Calculated properties

r2SCAN meta-GGA gives cubic FeAl2 (#227) a free-carrier plasma energy without interband screening of 1.16 eV, a lowest bulk plasmon energy of 18.67 eV, a solar absorptance of an opaque sample of 45 %, a T_vis of a 10 nm film of 21 % and an average interband dielectric loss factor ε″ over the 800–2500 nm band of 36.
r2SCAN+rVV10 predicts that monoclinic Ba2SrSn2Sb4 (#12) has a C44 of 9.2 GPa, a C55 of 17.6 GPa, a C66 of 16.2 GPa, a C15 of 3.1 GPa, a C25 of 1.3 GPa and a C35 of 2.7 GPa.